Computed values

Compound, Symmetry, System, Functional, Remark, Substitution energy [eV]
γ-InSe, R3m, "Cu substituting for Se (site 1 of 2), 1 in 14", HSE06, doubtful: it includes the strain energy of another functional's geometry, 3.76